## AlCl3 adsorbed on α-cristobalite SiO2(101) with 4.9 NH2 per nm², molecular adsorption, coverage 0.61 nm⁻²
r²SCAN+rVV10 results
remark: the surface is metastable, as it has a lower form
deformation energy of the surface: 0.47 eV
deformation energy of the adsorbate: 0.52 eV
interaction energy of the deformed adsorbate and surface: -3.32 eV
nonlocal dispersion term of the adsorption energy: -0.27 eV
zero-point energy change on adsorption: 0.03 eV
highest harmonic wavenumber of the adsorbate: 540 cm-1